Computed values

| crystal | symmetry | case | method | remark | result |
|---|---|---|---|---|---|
| BaCd2Sb2 (10-11) | #164 | 7.5 Å film | DFT-PBEsol | - | CBM depth below vacuum 3.27 eV |
| ordered AlP0.2As0.6Sb0.2 | #160 | neutral Sb_Al defect (site 5 of 5), 70-atom cell | DFT-PBEsol | - | average outward movement of the atoms coordinating the defect site 0.280 Å; maximum atomic displacement in the host lattice 0.323 Å |
| AuBiTe4 | #10 | - | DFT-PBEsol | - | average DOS within approximately ±0.4 eV of the Fermi level 0.399 states/eV per atom |
| GeBi2S2Te2 (10-11) | #166 | 3.5 Å film | DFT (r2SCAN) | - | average DOS within approximately ±0.2 eV of the Fermi level 0.277 states/eV per atom |
| WGeSi (110) | #107 | 11.5 Å film | rev-vdW-DF2 | doubtful: it includes the strain energy of another functional's geometry | surface energy γ 2.20 J m⁻² |
| ordered WS1.5Se0.5 | #156 | neutral Va_W defect (site 2 of 4), 36-atom cell, from the pure elements | PBE+D3(BJ) | - | E_f 5.34 eV |
| ordered Cs2Sn0.5Ge0.5I0.5Cl5.5 | #8 | - | DFT (r2SCAN) | - | electron effective mass 0.60 m_e |
| ordered In0.5Al0.5P0.5As0.5 (11-20) | #156 | 8.2 Å film | WC | - | calculated band gap E_g 1.63 eV |